{"compound": "amorphous HfO₂ with a surface fluorine density of 6.7 nm⁻²", "system": "surface F atom (bonded to Hf; accepting an H bond from O; 1.6 Å below the adsorbate-free surface's top heavy atom) beside intact adsorbed MeOH, at a coverage of 0.84/nm²", "method": "r2SCAN on r2SCAN+rVV10 geometries", "remark": "one small patch, and a learned potential made the glass; the surface is metastable, as it has a lower form; a bond of the surface opens", "net Bader charge of the fluorine atom in the ground state [e]": -0.75, "final-state Bader charge of F, including the core-hole charge [e]": 0.01}